{"formula": "HfGe₄SiN₈", "sg": "C2/m, no. 12", "case": "under uniaxial strain of -2.25% in the [001] direction, other dimensions fixed", "xc": "DFT (PBEsol)", "remark": "doubtful", "energy relative to the unstrained cell [meV/atom]": 8.437}